tetragonal Y₄Te₇ (space group P4̄2m) by r²SCAN+rVV10 => bulk modulus B0 61 GPa